Calculated properties

Compound; Space group; Case; Method; Work function φ [eV]
TiPdGe; P-6m2; (11-20) surface, 4.3 Å film; rMS-RPBEl; 4.4